Calculated properties

DFT-r2SCAN run on amorphous InGaZnO4 of low density (4.75 g/cm³), O atom (of a hydroxyl; neighbours Zn at 2.12 Å (which has 3 O), In at 2.18 Å (5 O), In at 2.32 Å (5 O); H at 0.967 Å; 0.97 Å from the defect) at interstitial H (charge -1; as a hydroxyl; nearest metals In at 2.5 Å, Zn at 2.6 Å, In at 2.8 Å, Zn at 2.8 Å and Zn at 2.8 Å) (remark: such values missed their lab check; a learned potential made the glass; metals trap two of the electrons, and in HSE06 such forms are almost never as stable as charge +1; includes a lasting rearrangement of the glass) finished: NQCC C_Q for ¹⁷O = -6.44 MHz, EFG asymmetry parameter η = 0.18